First-principles data

Q: What does DFT (r2SCAN) give for Mn₂VGe (Fm3̄m)?
A: The elastic shear modulus is 46 GPa and the modulus of elasticity is 122 GPa.

Q: What does r2SCAN+U give for Mg₂VO₃ (P3̄m1)?
A: The elastic shear modulus is 125 GPa and the modulus of elasticity is 303 GPa.

Q: What does DFT (r2SCAN) give for MnCo₃Ga₄ (I4/mmm)?
A: The elastic shear modulus is 63 GPa and the modulus of elasticity is 163 GPa.

Task: estimate the DFT (r2SCAN) result for Zr5Ir3 (P63/mcm).
Answer: elastic shear modulus 50 GPa and modulus of elasticity 137 GPa